Simulation summary

Calculations on free-standing α-Al2O3 in the corundum structure (R-3c, (0001) slab, thickness = 7 cation layers) (indexed on a 4.8 × 4.8 × 13.0 Å cell, 2×2 cell, bare, doped with 1 Ga for Al per 78 Å² cell, dopants in the outermost cation layer) with r2SCAN on r2SCAN+rVV10 geometries (remark: the same calculation in r2SCAN+rVV10 missed its lab check) yield an energy change on moving Ga from the film's middle to the site, negative if favorable of -0.549 eV per Ga.